| Formula | Symmetry | Functional | Result |
|---|---|---|---|
| CdHgSSe | Cm, monoclinic | r2SCAN | lattice constant a 27.95 Å; lattice constant b 4.267 Å; lattice constant c 7.380 Å |
| CdSnAs2 | P-4m2, tetragonal | r2SCAN | volume 28.4 Å³/atom |